gas-phase reaction CdMe2 + H2O → CdMe(OH) + CH4 by CCSD(T)//PBE0-D3(BJ) (remark: not checked against measurements; the barrier from the reactants' complex may be much higher) => ΔH^‡ at 298 K for one step, referenced to isolated reactants 93.0 kJ/mol